DFT results

compound	symmetry	method	density ρ [g cm⁻³]	signed distance to the hull of all other phases (positive above) [meV atom⁻¹]	cohesive energy of the solid [eV per atom]	Fermi-level density of states [per eV per atom]
intermetallic Mg2MnFe3	P63/mmc	r2SCAN	5.09	155	3.29	0.45